Calculations on an Ag atom occupying a Ga lattice site (Ag_Ga) in α-gallium mononitride (charge -1, spin 1/2, about C3v symmetry, nucleus: Ga with 4 N at 1.88 to 1.96 Å, 3.87 Å from the atom with the most spin, mean of 6 alike) with PBEsol on HSE06 geometries yield a CQ(⁶⁹Ga) of -17.4 MHz and a spin density integrated over the atom's Voronoi cell of -0.001 electrons.
Calculations on the In-vacancy pair (In_Ga–V_Ga) in β-gallium sesquioxide (charge -2, spin 1/2, on the Ga site with 4 O at a mean 1.84 Å and the Ga site with 6 O at a mean 2.00 Å, about Cs symmetry, nucleus: Ga with 6 O at 1.93 to 2.06 Å, part of the defect, 3.59 Å from the atom with the most spin) with DD-PBE0 on HSE06 geometries yield a CQ(⁶⁹Ga) of 10.1 MHz and a spin density integrated over the atom's Voronoi cell of 0.000 electrons.